Computed values

Formula; Space group; Case; Method; Remark; Highest Γ-point phonon frequency [cm⁻¹]
hexagonal MgTi2B6; P6/mmm, no. 191; -; GGA-PBEsol; without LO-TO splitting; 914
CaCdO2; P4/mmm; -; vdW-DF-cx; without LO-TO splitting; 398
BaAuO4; P-1; -; HSE; without LO-TO splitting; 1261
PNSe; I212121; -; r²SCAN; without LO-TO splitting; 1104
tetragonal SrPb2Bi; P4/mmm, no. 123; +0.8% biaxial strain in the (110) plane; HSE; without LO-TO splitting; 126
ZnCdSn2P3As; P1; -1% biaxial strain in the (001) plane; HSE; without LO-TO splitting; 351
trigonal Ga4Al4TeSe7; P3m1, no. 156; -2% uniaxial strain along [11-20]; r²SCAN+D3(BJ); without LO-TO splitting; 462
monoclinic BaSr2NiO4; C2/c, no. 15; at 7.5 GPa; GGA-PBEsol; without LO-TO splitting; 655
cubic AsCu3; Pm-3m, no. 221; at 3 GPa; GGA-PBEsol; without LO-TO splitting; 218
orthorhombic MgHgTh2N4; Pmm2, no. 25; -; r²SCAN; without LO-TO splitting; 563
monoclinic NbWSe4; P2/m, no. 10; -; GFN1-xTB (tight binding); without LO-TO splitting; 292
HfScCoNi; Amm2; -; SevenNet-0 (machine-learned potential); without LO-TO splitting; 215
triclinic Na2InAlSeS3; P1, no. 1; -; PET-OMat-S (machine-learned potential); without LO-TO splitting; 424
tetragonal Ti2FeIr2PdAl2; P-4m2, no. 115; -; GGA-PBEsol; without LO-TO splitting; 356
LiNbO3-type lithium tantalate; -; at 10 GPa; GGA-PBEsol; without LO-TO splitting; 932
hexagonal InGaSSe; P63mc, no. 186; -; r²SCAN+D3(BJ); without LO-TO splitting; 312